First-principles data

formula; system; theory; remark; Δn_s in the atomic sphere relative to the same atom without the defect
low-density a-InGaZnO₄ model with ρ = 5.24 g·cm⁻³; "In atom (with a share of the trapped electrons; neighbours O at 2.16, 2.18, 2.20 and 2.29 Å; nearest metal Ga at 2.64 Å; 2.96 Å from the defect) at interstitial H (charge -1; as a hydroxyl; nearest metals Zn at 2.7 Å, In at 2.8 Å, Ga at 2.8 Å, In at 3.0 Å and Zn at 3.1 Å)"; DFT-r2SCAN; "a learned potential made the glass; metals trap two of the electrons, and in HSE06 such forms are almost never as stable as charge +1; includes a lasting rearrangement of the glass"; 0.09